{"compound": "non-crystalline In-Zn oxide of metal composition In:Zn = 1:5", "system": "Zn atom (bonded to 4 O; 3.73 Å from the defect) at interstitial H (charge +1; as a hydroxyl; nearest metals Zn at 2.4 Å, Zn at 2.5 Å, Zn at 2.5 Å, Zn at 2.6 Å and Zn at 2.7 Å)", "method": "r2SCAN meta-GGA", "remark": "not checked against measurements; a learned potential made the glass; includes a lasting rearrangement of the glass; without the cell's charged background, about 0.2 eV higher per unit of positive charge; with the core hole its sign may differ", "initial-state Zn 1s binding-energy shift (relative to its element's mean in the defect-free film) [eV]": -0.09, "initial-state Zn 1s binding-energy shift (relative to the same atom without the defect) [eV]": 0.16}